Relaxed structures from a DFT study of the ligand transfer F* + Zn(CH3)2 → CH3* + ZnF(CH3), which hands CH3 to a top Al atom (originally bonded to 2 O and 2 F) on amorphous Al2O3 with 7.2 F per nm²

They can include metastable forms and reference structures, such as a clean host or a free molecule. Learned potentials proposed many of the starting structures, and made any amorphous part.

A slab (Al36C2F8H12O53Zn), relaxed in r2SCAN+rVV10 with the first 52 atoms held:
112
Lattice="10.3634 0 0 -0.0736 10.699 0 0 0 27.5" pbc="T T F"
H 0.559 4.656 6
H 9.607 0.713 6.199
H 5.632 10.403 6.731
O 0.467 5.129 6.829
O 9.748 10.666 6.761
H 9.216 6.821 7.071
O 5.081 10.394 7.52
H 5.85 3.325 7.611
H 1.074 0.032 7.696
O 8.667 6.339 7.703
O 9.895 2.857 7.856
O 7.309 9.059 7.923
O 7.394 1.112 8.008
O 5.21 2.731 8.013
O 2.407 3.369 8.13
Al 9.449 4.684 8.081
Al 1.776 5.05 8.104
O 2.843 6.349 8.106
Al 8.641 10.293 8.097
O 1.708 0.529 8.281
Al 1.059 2.227 8.485
Al 5.694 1.061 8.626
O 7.882 4.029 8.639
O 9.609 8.793 8.656
Al 8.473 2.212 8.85
Al 5.698 9.097 8.78
Al 8.071 7.672 8.858
O 3.776 9.044 9.201
Al 3.864 3.176 9.336
O 0.419 4.942 9.326
O 9.387 0.712 9.424
Al 3.141 7.388 9.432
O 4.031 1.361 9.509
O 6.329 7.542 9.528
Al 2.936 10.63 9.5
O 5.972 10.427 9.972
Al 6.879 4.149 10.114
O 0.801 2.328 10.245
O 5.134 4.168 10.174
Al 10.305 8.272 10.16
O 1.593 7.613 10.329
O 9.011 7.104 10.36
O 7.605 2.534 10.503
O 2.728 4.054 10.619
Al 0.226 0.58 10.739
O 4.096 6.629 10.674
Al 0.954 4.024 10.781
O 1.936 10.629 10.955
O 7.274 5.504 11.122
Al 5.875 6.843 11.183
O 9.971 9.604 11.252
Al 4.009 4.947 11.604
Al 5.908 10.128 11.646
Al 8.887 5.892 11.688
O 10.033 4.493 11.905
Al 1.999 7.338 12.039
Al 8.091 1.864 12.085
O 9.791 1.279 12.245
O 6.334 8.459 12.185
O 2.374 5.738 12.421
O 6.948 0.592 12.547
O 5.286 5.867 12.572
O 4.433 10.584 12.563
O 0.33 7.498 12.707
Al 2.589 10.46 12.691
Al 10.054 9.177 12.932
O 2.837 8.54 13.047
O 8.025 3.179 13.25
O 3.727 3.938 13.18
O 2.303 1.53 13.259
O 8.706 5.894 13.514
O 0.952 10.208 13.549
Al 0.541 1.233 13.688
Al 9.62 4.155 13.754
Al 5.516 0.52 13.936
Al 7.032 8.542 13.874
O 8.766 8.607 13.913
Al 2.437 4.94 14.033
Al 3.625 2.434 14.098
O 5.474 2.26 14.154
Al 5.204 5.898 14.283
Al 10.164 6.807 14.318
O 0.686 5.232 14.385
O -0.001 2.656 14.55
Al 6.928 3.13 14.666
O 6.496 7.111 14.718
Al 2.889 7.911 14.719
O 3.521 6.251 14.796
O 6.531 10.054 14.765
F 3.956 0.696 14.918
F 9.491 0.288 14.97
O 6.237 4.709 15.067
Al 7.714 5.801 15.146
F 1.181 7.733 15.17
F 2.714 3.468 15.26
O 8.642 4.274 15.467
Al 7.921 0.125 15.717
F 3.751 8.867 15.743
O 7.713 1.886 15.76
F 9.101 6.789 15.785
Al 9.314 2.736 16.002
H 5.294 0.548 17.128
F 8.067 9.928 17.087
H 5.711 6.416 17.244
F 10.013 2.369 17.435
H 7.402 7.011 17.42
C 6.387 7.041 17.833
Zn 5.817 8.892 17.873
C 5.189 10.697 18.074
H 4.222 0.029 18.406
H 5.869 0.545 18.799
H 6.442 6.604 18.833

A slab (Al36C2F8H12O53Zn), relaxed in r2SCAN+rVV10 with the first 52 atoms held:
112
Lattice="10.3634 0 0 -0.0736 10.699 0 0 0 27.5" pbc="T T F"
H 0.559 4.656 6
H 9.607 0.713 6.199
H 5.632 10.403 6.731
O 0.467 5.129 6.829
O 9.748 10.666 6.761
H 9.216 6.821 7.071
O 5.081 10.394 7.52
H 5.85 3.325 7.611
H 1.074 0.032 7.696
O 8.667 6.339 7.703
O 9.895 2.857 7.856
O 7.309 9.059 7.923
O 7.394 1.112 8.008
O 5.21 2.731 8.013
O 2.407 3.369 8.13
Al 9.449 4.684 8.081
Al 1.776 5.05 8.104
O 2.843 6.349 8.106
Al 8.641 10.293 8.097
O 1.708 0.529 8.281
Al 1.059 2.227 8.485
Al 5.694 1.061 8.626
O 7.882 4.029 8.639
O 9.609 8.793 8.656
Al 8.473 2.212 8.85
Al 5.698 9.097 8.78
Al 8.071 7.672 8.858
O 3.776 9.044 9.201
Al 3.864 3.176 9.336
O 0.419 4.942 9.326
O 9.387 0.712 9.424
Al 3.141 7.388 9.432
O 4.031 1.361 9.509
O 6.329 7.542 9.528
Al 2.936 10.63 9.5
O 5.972 10.427 9.972
Al 6.879 4.149 10.114
O 0.801 2.328 10.245
O 5.134 4.168 10.174
Al 10.305 8.272 10.16
O 1.593 7.613 10.329
O 9.011 7.104 10.36
O 7.605 2.534 10.503
O 2.728 4.054 10.619
Al 0.226 0.58 10.739
O 4.096 6.629 10.674
Al 0.954 4.024 10.781
O 1.936 10.629 10.955
O 7.274 5.504 11.122
Al 5.875 6.843 11.183
O 9.971 9.604 11.252
Al 4.009 4.947 11.604
Al 5.904 10.123 11.647
Al 8.891 5.888 11.678
O 10.031 4.487 11.905
Al 1.994 7.335 12.039
Al 8.095 1.859 12.082
O 9.799 1.295 12.235
O 6.335 8.457 12.198
O 2.37 5.734 12.42
O 6.943 0.593 12.545
O 5.285 5.87 12.577
O 4.431 10.586 12.566
O 0.325 7.491 12.699
Al 2.583 10.461 12.691
Al 10.042 9.171 12.932
O 2.834 8.536 13.049
O 3.725 3.942 13.188
O 2.296 1.523 13.281
O 8.024 3.169 13.25
O 8.692 5.888 13.494
O 0.949 10.197 13.534
Al 0.515 1.217 13.708
Al 9.619 4.142 13.75
Al 5.531 0.52 13.93
Al 7.026 8.534 13.895
O 8.769 8.545 13.912
Al 2.419 4.942 14.034
Al 3.622 2.436 14.1
O 5.476 2.256 14.179
Al 5.179 5.892 14.289
Al 10.13 6.822 14.316
O 0.666 5.239 14.382
O -0.001 2.65 14.585
Al 6.941 3.127 14.68
O 6.473 7.107 14.749
Al 2.861 7.91 14.721
F 9.391 0.286 14.761
O 3.499 6.252 14.801
O 6.535 10.055 14.77
F 3.963 0.681 14.927
O 6.222 4.705 15.07
Al 7.704 5.791 15.082
F 1.155 7.733 15.171
F 2.712 3.467 15.268
O 8.617 4.277 15.438
Al 7.926 0.131 15.716
F 3.736 8.863 15.743
O 7.742 1.896 15.788
F 9.054 6.767 15.789
Al 9.318 2.784 16.039
H 1.273 10.627 15.982
F 8.244 9.947 17.039
C 1.433 10.643 17.067
H 5.641 1.235 17.31
Zn 3.387 0.105 17.426
H 0.935 0.77 17.493
F 9.967 2.644 17.534
H 0.998 9.717 17.453
H 5.748 10.196 17.64
C 5.234 0.389 17.876
H 5.401 0.613 18.931

A slab (Al36C2F8H12O53Zn), relaxed in r2SCAN+rVV10 with the first 52 atoms held:
112
Lattice="10.3634 0 0 -0.0736 10.699 0 0 0 27.5" pbc="T T F"
H 0.559 4.656 6
H 9.607 0.713 6.199
H 5.632 10.403 6.731
O 0.467 5.129 6.829
O 9.748 10.666 6.761
H 9.216 6.821 7.071
O 5.081 10.394 7.52
H 5.85 3.325 7.611
H 1.074 0.032 7.696
O 8.667 6.339 7.703
O 9.895 2.857 7.856
O 7.309 9.059 7.923
O 7.394 1.112 8.008
O 5.21 2.731 8.013
O 2.407 3.369 8.13
Al 9.449 4.684 8.081
Al 1.776 5.05 8.104
O 2.843 6.349 8.106
Al 8.641 10.293 8.097
O 1.708 0.529 8.281
Al 1.059 2.227 8.485
Al 5.694 1.061 8.626
O 7.882 4.029 8.639
O 9.609 8.793 8.656
Al 8.473 2.212 8.85
Al 5.698 9.097 8.78
Al 8.071 7.672 8.858
O 3.776 9.044 9.201
Al 3.864 3.176 9.336
O 0.419 4.942 9.326
O 9.387 0.712 9.424
Al 3.141 7.388 9.432
O 4.031 1.361 9.509
O 6.329 7.542 9.528
Al 2.936 10.63 9.5
O 5.972 10.427 9.972
Al 6.879 4.149 10.114
O 0.801 2.328 10.245
O 5.134 4.168 10.174
Al 10.305 8.272 10.16
O 1.593 7.613 10.329
O 9.011 7.104 10.36
O 7.605 2.534 10.503
O 2.728 4.054 10.619
Al 0.226 0.58 10.739
O 4.096 6.629 10.674
Al 0.954 4.024 10.781
O 1.936 10.629 10.955
O 7.274 5.504 11.122
Al 5.875 6.843 11.183
O 9.971 9.604 11.252
Al 4.009 4.947 11.604
Al 5.905 10.126 11.647
Al 8.885 5.893 11.694
O 10.035 4.495 11.907
Al 1.998 7.34 12.036
Al 8.093 1.861 12.083
O 9.795 1.277 12.249
O 6.325 8.456 12.188
O 2.377 5.745 12.424
O 6.952 0.589 12.542
O 5.289 5.866 12.574
O 4.434 10.586 12.568
O 0.327 7.502 12.706
Al 2.592 10.452 12.69
Al 10.046 9.183 12.934
O 2.834 8.545 13.037
O 8.034 3.178 13.246
O 3.725 3.936 13.171
O 2.319 1.524 13.257
O 8.717 5.895 13.525
O 0.945 10.212 13.555
Al 0.564 1.24 13.677
Al 9.622 4.15 13.757
Al 5.523 0.529 13.932
Al 7.02 8.548 13.879
O 8.747 8.647 13.911
Al 2.454 4.941 14.032
O 5.484 2.272 14.117
Al 3.638 2.435 14.094
Al 5.222 5.901 14.285
Al 10.198 6.781 14.303
O 0.703 5.211 14.381
O -0.001 2.641 14.548
Al 6.929 3.132 14.652
O 6.509 7.112 14.734
Al 2.905 7.915 14.711
O 3.537 6.254 14.793
O 6.521 10.061 14.766
F 3.979 0.734 14.942
F 9.511 0.272 15.096
O 6.246 4.706 15.072
Al 7.723 5.8 15.2
F 1.199 7.718 15.159
F 2.734 3.468 15.262
O 8.661 4.265 15.469
Al 7.903 0.112 15.737
F 3.756 8.905 15.702
O 7.693 1.88 15.751
F 9.152 6.806 15.766
Al 9.307 2.706 15.992
F 7.928 9.95 17.147
H 6.536 7.078 17.167
F 9.98 2.374 17.448
H 7.567 5.612 17.446
H 0.395 9.126 17.707
C 7.231 6.586 17.853
Zn 8.767 7.713 18.227
C 0.044 8.619 18.611
H 6.641 6.297 18.726
H 0.833 7.944 18.95
H 10.265 9.385 19.375

A slab (Al36CF7H9O53), relaxed in r2SCAN+rVV10 with the first 52 atoms held:
106
Lattice="10.3634 0 0 -0.0736 10.699 0 0 0 27.5" pbc="T T F"
H 0.559 4.656 6
H 9.607 0.713 6.199
H 5.632 10.403 6.731
O 0.467 5.129 6.829
O 9.748 10.666 6.761
H 9.216 6.821 7.071
O 5.081 10.394 7.52
H 5.85 3.325 7.611
H 1.074 0.032 7.696
O 8.667 6.339 7.703
O 9.895 2.857 7.856
O 7.309 9.059 7.923
O 7.394 1.112 8.008
O 5.21 2.731 8.013
O 2.407 3.369 8.13
Al 9.449 4.684 8.081
Al 1.776 5.05 8.104
O 2.843 6.349 8.106
Al 8.641 10.293 8.097
O 1.708 0.529 8.281
Al 1.059 2.227 8.485
Al 5.694 1.061 8.626
O 7.882 4.029 8.639
O 9.609 8.793 8.656
Al 8.473 2.212 8.85
Al 5.698 9.097 8.78
Al 8.071 7.672 8.858
O 3.776 9.044 9.201
Al 3.864 3.176 9.336
O 0.419 4.942 9.326
O 9.387 0.712 9.424
Al 3.141 7.388 9.432
O 4.031 1.361 9.509
O 6.329 7.542 9.528
Al 2.936 10.63 9.5
O 5.972 10.427 9.972
Al 6.879 4.149 10.114
O 0.801 2.328 10.245
O 5.134 4.168 10.174
Al 10.305 8.272 10.16
O 1.593 7.613 10.329
O 9.011 7.104 10.36
O 7.605 2.534 10.503
O 2.728 4.054 10.619
Al 0.226 0.58 10.739
O 4.096 6.629 10.674
Al 0.954 4.024 10.781
O 1.936 10.629 10.955
O 7.274 5.504 11.122
Al 5.875 6.843 11.183
O 9.971 9.604 11.252
Al 4.009 4.947 11.604
Al 5.907 10.122 11.65
Al 8.89 5.89 11.676
O 10.036 4.496 11.903
Al 1.991 7.336 12.037
Al 8.094 1.859 12.082
O 9.794 1.278 12.244
O 6.343 8.454 12.198
O 2.369 5.738 12.418
O 6.953 0.587 12.54
O 5.286 5.87 12.578
O 4.434 10.579 12.576
O 0.321 7.494 12.696
Al 2.587 10.454 12.693
Al 10.047 9.173 12.93
O 2.828 8.538 13.042
O 8.031 3.186 13.234
O 3.715 3.945 13.183
O 2.304 1.514 13.278
O 8.697 5.897 13.496
O 0.947 10.197 13.552
Al 0.528 1.218 13.7
Al 9.63 4.154 13.745
Al 5.531 0.525 13.938
Al 7.032 8.546 13.898
O 8.779 8.57 13.931
Al 2.425 4.947 14.033
O 5.475 2.273 14.102
Al 3.626 2.435 14.095
Al 5.188 5.905 14.29
Al 10.136 6.829 14.315
O 0.673 5.251 14.383
O 0.007 2.662 14.544
Al 6.921 3.128 14.639
Al 2.864 7.922 14.719
O 3.506 6.263 14.799
O 6.49 7.11 14.753
O 6.539 10.059 14.769
F 9.472 0.31 14.943
F 3.991 0.734 14.957
O 6.229 4.707 15.062
Al 7.714 5.78 15.08
F 1.151 7.742 15.171
F 2.714 3.475 15.263
O 8.641 4.274 15.446
O 7.689 1.899 15.74
F 3.684 8.908 15.739
Al 7.916 0.116 15.795
F 9.058 6.77 15.795
Al 9.294 2.727 15.977
H 8.389 8.881 17.344
F 9.981 2.374 17.424
C 8.094 9.925 17.481
H 7.18 9.925 18.08
H 8.876 10.409 18.072

A slab (Al36C2F8H12O53Zn), relaxed in r2SCAN+rVV10 with the first 52 atoms held:
112
Lattice="10.3634 0 0 -0.0736 10.699 0 0 0 27.5" pbc="T T F"
H 0.559 4.656 6
H 9.607 0.713 6.199
H 5.632 10.403 6.731
O 0.467 5.129 6.829
O 9.748 10.666 6.761
H 9.216 6.821 7.071
O 5.081 10.394 7.52
H 5.85 3.325 7.611
H 1.074 0.032 7.696
O 8.667 6.339 7.703
O 9.895 2.857 7.856
O 7.309 9.059 7.923
O 7.394 1.112 8.008
O 5.21 2.731 8.013
O 2.407 3.369 8.13
Al 9.449 4.684 8.081
Al 1.776 5.05 8.104
O 2.843 6.349 8.106
Al 8.641 10.293 8.097
O 1.708 0.529 8.281
Al 1.059 2.227 8.485
Al 5.694 1.061 8.626
O 7.882 4.029 8.639
O 9.609 8.793 8.656
Al 8.473 2.212 8.85
Al 5.698 9.097 8.78
Al 8.071 7.672 8.858
O 3.776 9.044 9.201
Al 3.864 3.176 9.336
O 0.419 4.942 9.326
O 9.387 0.712 9.424
Al 3.141 7.388 9.432
O 4.031 1.361 9.509
O 6.329 7.542 9.528
Al 2.936 10.63 9.5
O 5.972 10.427 9.972
Al 6.879 4.149 10.114
O 0.801 2.328 10.245
O 5.134 4.168 10.174
Al 10.305 8.272 10.16
O 1.593 7.613 10.329
O 9.011 7.104 10.36
O 7.605 2.534 10.503
O 2.728 4.054 10.619
Al 0.226 0.58 10.739
O 4.096 6.629 10.674
Al 0.954 4.024 10.781
O 1.936 10.629 10.955
O 7.274 5.504 11.122
Al 5.875 6.843 11.183
O 9.971 9.604 11.252
Al 4.009 4.947 11.604
Al 5.937 10.075 11.635
Al 8.884 5.897 11.673
O 10.019 4.508 11.886
Al 8.091 1.828 12.081
Al 1.98 7.338 12.052
O 6.397 8.425 12.211
O 9.79 1.231 12.274
O 2.343 5.729 12.404
O 4.437 10.531 12.497
O 6.932 0.56 12.561
O 5.279 5.878 12.576
O 0.311 7.5 12.692
Al 2.608 10.422 12.697
Al 10.051 9.18 12.925
O 2.84 8.51 13.113
O 7.938 3.148 13.203
O 3.733 3.999 13.18
O 2.403 1.456 13.373
O 8.659 5.889 13.494
O 0.962 10.187 13.52
Al 9.594 4.191 13.725
Al 0.577 1.218 13.758
Al 5.522 0.422 13.89
Al 7.069 8.488 13.943
Al 2.36 4.981 14.034
O 8.83 8.547 13.984
Al 3.621 2.533 14.054
O 5.355 2.134 14.285
Al 5.17 5.864 14.286
Al 10.057 6.883 14.33
O 0.104 2.796 14.351
O 0.635 5.336 14.396
Al 6.925 3.05 14.682
O 3.484 6.245 14.807
O 6.491 7.04 14.77
Al 2.809 7.88 14.78
O 6.449 9.94 14.785
F 4.018 0.185 14.945
O 6.167 4.628 15.056
Al 7.688 5.661 15.097
F 2.702 3.498 15.25
F 1.096 7.791 15.205
F 10.065 0.716 15.302
O 8.573 4.102 15.379
O 7.677 1.728 15.672
Al 9.386 2.433 15.799
F 9 6.671 15.822
F 3.56 8.678 16.05
Al 7.221 0.09 16.253
H 9.158 9.3 16.745
Zn 3.653 10.652 16.941
F 5.683 0.338 17.06
F 9.987 2.529 17.337
C 8.391 9.797 17.341
H 1.683 1.198 17.757
H 7.892 9.035 17.947
H 8.913 10.468 18.029
C 2.232 0.313 18.082
H 1.476 10.161 18.059
H 2.565 0.469 19.108

A slab (Al36CF7H9O53), relaxed in r2SCAN+rVV10 with the first 52 atoms held:
106
Lattice="10.3634 0 0 -0.0736 10.699 0 0 0 27.5" pbc="T T F"
H 0.559 4.656 6
H 9.607 0.713 6.199
H 5.632 10.403 6.731
O 0.467 5.129 6.829
O 9.748 10.666 6.761
H 9.216 6.821 7.071
O 5.081 10.394 7.52
H 5.85 3.325 7.611
H 1.074 0.032 7.696
O 8.667 6.339 7.703
O 9.895 2.857 7.856
O 7.309 9.059 7.923
O 7.394 1.112 8.008
O 5.21 2.731 8.013
O 2.407 3.369 8.13
Al 9.449 4.684 8.081
Al 1.776 5.05 8.104
O 2.843 6.349 8.106
Al 8.641 10.293 8.097
O 1.708 0.529 8.281
Al 1.059 2.227 8.485
Al 5.694 1.061 8.626
O 7.882 4.029 8.639
O 9.609 8.793 8.656
Al 8.473 2.212 8.85
Al 5.698 9.097 8.78
Al 8.071 7.672 8.858
O 3.776 9.044 9.201
Al 3.864 3.176 9.336
O 0.419 4.942 9.326
O 9.387 0.712 9.424
Al 3.141 7.388 9.432
O 4.031 1.361 9.509
O 6.329 7.542 9.528
Al 2.936 10.63 9.5
O 5.972 10.427 9.972
Al 6.879 4.149 10.114
O 0.801 2.328 10.245
O 5.134 4.168 10.174
Al 10.305 8.272 10.16
O 1.593 7.613 10.329
O 9.011 7.104 10.36
O 7.605 2.534 10.503
O 2.728 4.054 10.619
Al 0.226 0.58 10.739
O 4.096 6.629 10.674
Al 0.954 4.024 10.781
O 1.936 10.629 10.955
O 7.274 5.504 11.122
Al 5.875 6.843 11.183
O 9.971 9.604 11.252
Al 4.009 4.947 11.604
Al 5.933 10.048 11.631
Al 8.886 5.903 11.686
O 10.014 4.5 11.888
Al 1.944 7.305 12.027
Al 8.143 1.856 12.071
O 6.401 8.42 12.221
O 9.826 1.24 12.285
O 2.338 5.712 12.406
O 6.989 0.557 12.497
O 5.276 5.878 12.579
O 4.482 10.54 12.615
O 0.277 7.471 12.667
Al 2.618 10.383 12.703
Al 10.042 9.163 12.917
O 2.82 8.508 12.975
O 7.912 3.145 13.208
O 3.728 3.988 13.191
O 8.656 5.881 13.505
O 0.957 10.165 13.499
O 2.489 1.35 13.571
Al 9.6 4.187 13.74
Al 5.738 0.49 13.813
Al 0.604 1.183 13.818
Al 7.066 8.502 13.979
O 8.828 8.544 13.988
Al 3.626 2.565 14.135
Al 2.367 5.018 14.057
Al 5.176 5.895 14.293
Al 10.058 6.883 14.338
O 5.318 2.072 14.378
O 0.107 2.781 14.352
O 0.634 5.336 14.399
Al 6.949 3.063 14.73
Al 2.829 7.983 14.684
O 3.492 6.332 14.79
O 6.501 7.045 14.787
O 6.441 9.963 14.786
O 6.157 4.633 15.052
Al 7.692 5.664 15.11
F 1.125 7.805 15.147
F 2.701 3.578 15.282
F 10.135 0.702 15.357
O 8.566 4.096 15.384
F 3.569 9.211 15.496
O 7.72 1.705 15.62
Al 9.404 2.406 15.818
F 9.009 6.67 15.828
Al 7.078 0.16 16.342
H 8.988 9.315 16.807
F 5.577 0.65 16.9
F 9.971 2.55 17.357
C 8.225 9.813 17.409
H 7.704 9.046 17.989
H 8.758 10.447 18.124
